## CH adsorbed on CN-precovered Ru(0001) with 3.9 CN per nm², 1.02 nm² surface supercell
rev-vdW-DF2 results
remark: this method missed its lab check on clean surfaces
formation energy relative to CH<sub>4</sub>(g) and H<sub>2</sub>(g): 0.70 eV
shift in adsorption energy vs. the clean surface (positive if weaker): 0.27 eV

## Ta((CH3)3CN)(HN(CH3)2)(N(CH3)2)2(NH) adsorbed on N-terminated ε-TaN(10-11)
rev-vdW-DF2 results
remark: this method missed its lab check
reaction energy to form it from solid tantalum and gaseous CH<sub>4</sub>, NH<sub>3</sub> and H<sub>2</sub>: 2.86 eV